DFT results

r2SCAN+U gives Cu2Fe3Nb(PO4)6 [P1] an effective density of valence states at 300 K of 3e+20 per cm³, a distance to the next valence band of its spin of 0.40 eV and a distance to the valence top of the other spin of 0.35 eV. r2SCAN+U gives monoclinic PuBiSr2O6 [C2/m] a formation energy of -2.7 eV/atom. r²SCAN predicts that rhombohedral ZrY3S6 [R-3] has a states at the Fermi level of 0.093 per eV per atom. r²SCAN predicts that tetragonal ordered AuGa1.5Al0.5 [P-4m2] (remark: metallic, and in good metals electrons carry most of the heat) has a bulk over shear modulus of 3.90, a longitudinal sound speed of 3.66 km/s, a transverse sound speed of 1.60 km/s, a mean sound speed of 1.81 km/s, a Debye temperature of 203 K and a minimum lattice thermal conductivity of 0.54 W/(m K). r²SCAN gives tetragonal AlPd12Y3 [P4/mmm] a field gradient Vzz (Al) of -0.58 ×10²¹ V/m², a field gradient's asymmetry (Al) of 0.00, a quadrupole coupling size (Al) of 2.04 MHz and a highest NQR line (Al) of 0.612 MHz. HSE gives trigonal V2InCl6 [P-31m] a computed band gap of 0.0 eV. r²SCAN gives trigonal ordered LaCo2Ga0.5Al0.5 [P-3m1] a colour CIELAB (L*) of 78, a colour CIELAB (a*) of 3, a colour CIELAB (b*) of 8 and a colour CIELAB (C*) of 9. r²SCAN gives orthorhombic ZnAgMg [Imma] a formation energy of -0.2 eV/atom. r2SCAN+rVV10 predicts that monoclinic Tl2Rb2Te2Se [C2/m] has a colour CIELAB (L*) of 66, a colour CIELAB (a*) of 11, a colour CIELAB (b*) of 20 and a colour CIELAB (C*) of 23. r2SCAN+rVV10 gives C7H10O6 [P21] a hole mass (along b) of 27 m_e. r²SCAN predicts that orthorhombic AlCu5Y12 [Immm] has a permittivity at 633 nm (ε1) of -6.7 and a permittivity at 633 nm (ε2) of 16. r²SCAN gives tetragonal ZrMgLa2O [P4/mmm] a field gradient Vzz (La) of 6.27 ×10²¹ V/m², a field gradient's asymmetry (La) of 0.02, a quadrupole coupling size (La) of 31.2 MHz, a highest NQR line (La) of 6.69 MHz, a field gradient Vzz (Mg) of 0.47 ×10²¹ V/m² and a field gradient's asymmetry (Mg) of 0.00. r²SCAN gives monoclinic CoNb2Ge [P21/m] a log moment slope with log volume of 4.61 and a hydrostatic bulk modulus of 177 GPa. r²SCAN predicts that cubic Ni6Y2B [Fm-3m] has a states at the Fermi level per eV per atom of its element (Y 4d) of 0.092, a states at the Fermi level per eV per atom of its element (Ni 3d) of 0.29 and a states at the Fermi level per eV per atom of its element (B 2p) of 0.35. r²SCAN gives orthorhombic IrRhLa2 [Amm2] a formation energy of -0.8 eV/atom. r²SCAN gives rhombohedral Al7Au3La [R-3c] an interband ε2 (3 eV) of 20 and an interband ε2 (5 eV) of 7.0.